Computed values

Formula	Space group	Theory	Average distance from the As site to its 6 nearest neighbors [Å]
AsSb3Se3Te3	No. 8	PBE+D3(BJ)	2.833
NbAsO5	Cc	PBE	2.040
CuAsCl4	No. 12	PBE+D3(BJ)	2.521